[HSE06] beta-trisilicon tetranitride, nearest-neighbor V_N–P_Si pair, charge -1, spin 1/2, on the N site with 3 Si at a mean 1.74 Å, about C1 symmetry, nucleus: Si with 3 N at 1.80 to 1.81 Å, 2.69 Å from the atom with the most spin (remark: this charge is never the stable one; the isotropic part lacks core polarization): ²⁹Si Fermi contact term = -425 MHz, anisotropic ²⁹Si hyperfine constant b (A∥ = a + 2b) = -20.7 MHz
[HSE06] elemental silicon, nearest-neighbor H_i–Sn_Si pair, charge 0, spin 1/2, about C3v symmetry, nucleus: Si with 4 Si at 2.35 to 2.36 Å, 3.95 Å from the atom with the most spin, mean of 3 alike (remark: this charge is never the stable one; sensitive to the k-mesh; the isotropic part lacks core polarization): ²⁹Si Fermi contact term = -11.1 MHz, anisotropic ²⁹Si hyperfine constant b (A∥ = a + 2b) = -3.14 MHz